Calculations on a nickel dopant on a hafnium site in baddeleyite-type hafnium oxide (charge -1, spin 1/2, about C1 symmetry, nucleus: O with 3 Hf at 2.13 to 2.30 Å and 1 Ni at 2.22 Å, 2.22 Å from the atom with the most spin) with HSE06 (remark: the ground state is unsure) yield an isotropic ¹⁷O hyperfine coupling a of -7.71 MHz, an axial ¹⁷O hyperfine coupling b (A∥ = a + 2b) of 1.33 MHz, a quadrupole coupling eQVzz/h of ¹⁷O of -2.47 MHz, a field-gradient asymmetry η of 0.24, a net spin on the atom (in its Voronoi cell) of -0.011 electrons and a net s spin on the atom (in its PAW sphere) of 0.001 electrons.